Calculated properties

| Formula | Space group | Case | Theory | Result |
|---|---|---|---|---|
| LaHfRh | P4/nmm | - | the bands' velocities (r2SCAN, with PBEsol's spin-orbit correction) | Drude plasma frequency calculated with r2SCAN 4.30 eV |
| Th3Cd2C | Cmmm | - | r2SCAN | Drude plasma frequency calculated with r2SCAN 3.61 eV; ρ(300 K) for 8 nm × 8 nm wire from r2SCAN 47.2 μΩ cm; Ziman resistivity ρ_e-ph at T = 77 K (r²SCAN) 11.49 μΩ cm; r2SCAN Drude scattering time τ at 300 K 7.0 fs; phonon-limited TCR at 300 K 0.350 % per K; resistivity anisotropy ρ_max/ρ_min (r2SCAN) 1.97 |
| Hf2CS MAX phase | - | - | r2SCAN | Drude plasma frequency calculated with r2SCAN 3.41 eV; ρ(300 K) for 8 nm × 8 nm wire from r2SCAN 35.5 μΩ cm; Ziman resistivity ρ_e-ph at T = 77 K (r²SCAN) 1.67 μΩ cm; r2SCAN Drude scattering time τ at 300 K 29.6 fs; phonon-limited TCR at 300 K 0.418 % per K; resistivity anisotropy ρ_max/ρ_min (r2SCAN) 2.04 |
| Ta6RhAu | Pm-3 | - | the bands' velocities (r2SCAN, with PBEsol's spin-orbit correction) | Drude plasma frequency calculated with r2SCAN 2.67 eV |
| NiIrP | F-43m | - | the bands' velocities (r2SCAN, with PBEsol's spin-orbit correction) | Drude plasma frequency calculated with r2SCAN 5.70 eV |
| Hg3Tl3S | P21/m | - | r2SCAN | Drude plasma frequency calculated with r2SCAN 3.16 eV; ρ(300 K) for 8 nm × 8 nm wire from r2SCAN 70.8 μΩ cm; Ziman resistivity ρ_e-ph at T = 77 K (r²SCAN) 23.12 μΩ cm; Drude scattering time τ at 300 K 5.16 fs; phonon-limited temperature coefficient of resistivity α (r2SCAN, 300 K) 0.336 % per K; resistivity anisotropy ρ_max/ρ_min (r2SCAN) 3.63 |
| Tb2PtAl4Ge2 | I4/mmm | - | r2SCAN | Drude plasma frequency calculated with r2SCAN 4.02 eV; ρ(300 K) for 8 nm × 8 nm wire from r2SCAN 36.4 μΩ cm; Ziman resistivity ρ_e-ph at T = 77 K (r²SCAN) 5.22 μΩ cm; r2SCAN Drude scattering time τ at 300 K 9.7 fs; phonon-limited TCR at 300 K 0.360 % per K; resistivity anisotropy ρ_max/ρ_min (r2SCAN) 4.99 |
| SrHg2In2 | I4/mmm | - | r2SCAN | Drude plasma frequency calculated with r2SCAN 5.84 eV; ρ(300 K) for 8 nm × 8 nm wire from r2SCAN 33.4 μΩ cm; Ziman resistivity ρ_e-ph at T = 77 K (r²SCAN) 4.76 μΩ cm; r2SCAN Drude scattering time τ at 300 K 7.0 fs; phonon-limited temperature coefficient of resistivity α (r2SCAN, 300 K) 0.339 % per K; resistivity anisotropy ρ_max/ρ_min (r2SCAN) 1.46 |
| Tb5AsSe5 | C2/m | - | r2SCAN | Drude plasma frequency calculated with r2SCAN 3.75 eV; ρ(300 K) for 8 nm × 8 nm wire from r2SCAN 39.4 μΩ cm; Ziman resistivity ρ_e-ph at T = 77 K (r²SCAN) 5.02 μΩ cm; r2SCAN Drude scattering time τ at 300 K 12.3 fs; phonon-limited temperature coefficient of resistivity α (r2SCAN, 300 K) 0.353 % per K; resistivity anisotropy ρ_max/ρ_min (r2SCAN) 1.50 |
| Y5ZnTe4 | I4/m | - | r2SCAN | Drude plasma frequency calculated with r2SCAN 2.39 eV; ρ(300 K) for 8 nm × 8 nm wire from r2SCAN 77.6 μΩ cm; Ziman resistivity ρ_e-ph at T = 77 K (r²SCAN) 10.03 μΩ cm; r2SCAN Drude scattering time τ at 300 K 15.9 fs; phonon-limited temperature coefficient of resistivity α (r2SCAN, 300 K) 0.350 % per K; resistivity anisotropy ρ_max/ρ_min (r2SCAN) 1.23 |
| HfZrO | P21/c | - | r2SCAN | Drude plasma frequency calculated with r2SCAN 2.59 eV; ρ(300 K) for 8 nm × 8 nm wire from r2SCAN 48.5 μΩ cm; Ziman resistivity ρ_e-ph at T = 77 K (r²SCAN) 5.68 μΩ cm; r2SCAN Drude scattering time τ at 300 K 17.2 fs; phonon-limited temperature coefficient of resistivity α (r2SCAN, 300 K) 0.383 % per K; resistivity anisotropy ρ_max/ρ_min (r2SCAN) 1.87 |
| La2SbO | P4/nmm | - | the bands' velocities (r2SCAN, with PBEsol's spin-orbit correction) | Drude plasma frequency calculated with r2SCAN 3.22 eV |
| BiSc4Te3 | P-6m2 | spin-orbit: if heavy | the bands' velocities (r2SCAN, with PBEsol's spin-orbit correction) | Drude plasma frequency calculated with r2SCAN 2.77 eV |
| TbNi3CuB | P6/mmm | - | r2SCAN | Drude plasma frequency calculated with r2SCAN 4.34 eV; ρ(300 K) for 8 nm × 8 nm wire from r2SCAN 18.5 μΩ cm; Ziman resistivity ρ_e-ph at T = 77 K (r²SCAN) 2.21 μΩ cm; r2SCAN Drude scattering time τ at 300 K 16.5 fs; phonon-limited temperature coefficient of resistivity α (r2SCAN, 300 K) 0.391 % per K; resistivity anisotropy ρ_max/ρ_min (r2SCAN) 1.64 |
| NaSn4Te5 | Immm | - | the bands' velocities (r2SCAN, with PBEsol's spin-orbit correction) | Drude plasma frequency calculated with r2SCAN 2.74 eV |
| Th3B2C3 | P2/m | - | r2SCAN | Drude plasma frequency calculated with r2SCAN 3.46 eV; ρ(300 K) for 8 nm × 8 nm wire from r2SCAN 46.2 μΩ cm; Ziman resistivity ρ_e-ph at T = 77 K (r²SCAN) 6.61 μΩ cm; r2SCAN Drude scattering time τ at 300 K 8.3 fs; phonon-limited TCR at 300 K 0.404 % per K; resistivity anisotropy ρ_max/ρ_min (r2SCAN) 4.87 |
| LaTc2Ge2 | C2/m | - | r2SCAN | Drude plasma frequency calculated with r2SCAN 2.31 eV; ρ(300 K) for 8 nm × 8 nm wire from r2SCAN 80.6 μΩ cm; Ziman resistivity ρ_e-ph at T = 77 K (r²SCAN) 13.44 μΩ cm; r2SCAN Drude scattering time τ at 300 K 9.9 fs; phonon-limited TCR at 300 K 0.369 % per K; resistivity anisotropy ρ_max/ρ_min (r2SCAN) 6.72 |
| Zr4BN | Imma | - | r2SCAN | Drude plasma frequency calculated with r2SCAN 2.64 eV; ρ(300 K) for 8 nm × 8 nm wire from r2SCAN 56.2 μΩ cm; Ziman resistivity ρ_e-ph at T = 77 K (r²SCAN) 3.85 μΩ cm; Drude scattering time τ at 300 K 21.7 fs; phonon-limited temperature coefficient of resistivity α (r2SCAN, 300 K) 0.404 % per K; resistivity anisotropy ρ_max/ρ_min (r2SCAN) 1.32 |
| CaOsSi2 | P21/m | - | the bands' velocities (r2SCAN, with PBEsol's spin-orbit correction) | Drude plasma frequency calculated with r2SCAN 3.76 eV |
| HfNb3C4 | Pm-3m | - | the bands' velocities (r2SCAN, with PBEsol's spin-orbit correction) | Drude plasma frequency calculated with r2SCAN 6.73 eV |
| TiTa3C4 | I4/mmm | spin-orbit: if heavy | the bands' velocities (r2SCAN, with PBEsol's spin-orbit correction) | Drude plasma frequency calculated with r2SCAN 7.01 eV |
| La7Pt5 | C2/m | - | r2SCAN | Drude plasma frequency calculated with r2SCAN 2.44 eV; ρ(300 K) for 8 nm × 8 nm wire from r2SCAN 132.7 μΩ cm; Ziman resistivity ρ_e-ph at T = 77 K (r²SCAN) 27.64 μΩ cm; r2SCAN Drude scattering time τ at 300 K 6.8 fs; phonon-limited temperature coefficient of resistivity α (r2SCAN, 300 K) 0.339 % per K; electrical resistivity anisotropy ratio (max/min) 1.34 |
| Th5C | R-3m | - | r2SCAN | Drude plasma frequency calculated with r2SCAN 4.78 eV; ρ(300 K) for 8 nm × 8 nm wire from r2SCAN 44.4 μΩ cm; Ziman resistivity ρ_e-ph at T = 77 K (r²SCAN) 8.10 μΩ cm; r2SCAN Drude scattering time τ at 300 K 5.5 fs; phonon-limited TCR at 300 K 0.352 % per K; resistivity anisotropy ρ_max/ρ_min (r2SCAN) 1.46 |
| Y3ZrN4 | Cmmm | - | r2SCAN | Drude plasma frequency calculated with r2SCAN 4.80 eV; ρ(300 K) for 8 nm × 8 nm wire from r2SCAN 34.1 μΩ cm; Ziman resistivity ρ_e-ph at T = 77 K (r²SCAN) 0.97 μΩ cm; r2SCAN Drude scattering time τ at 300 K 12.9 fs; phonon-limited temperature coefficient of resistivity α (r2SCAN, 300 K) 0.468 % per K; resistivity anisotropy ρ_max/ρ_min (r2SCAN) 1.03 |